Computed values

* Mg3La3Pt2Pd (P-62m): GGA-PBEsol volume 22.9 Å³ per atom